{"formula": "rhombohedral Y3InN4", "sg": "R-3m, #166", "xc": "PBE", "ρ [g/cc]": 6.338, "⟨dNN⟩ [angstrom]": 2.422, "lattice constant a [angstrom]": 3.460, "c-axis length [angstrom]": 33.17, "mean bond length between the In site and its 6 nearest neighbours [angstrom]": 2.408}
{"formula": "TiTaSi4", "sg": "P21/m", "case": "P21/m order with 33% unlike pairs", "xc": "LDA", "ρ [g/cc]": 6.705, "⟨dNN⟩ [angstrom]": 2.483, "lattice constant a [angstrom]": 6.997, "b-axis lattice constant [angstrom]": 3.555, "c-axis length [angstrom]": 7.019, "conventional unit cell angle β [degrees]": 104.6}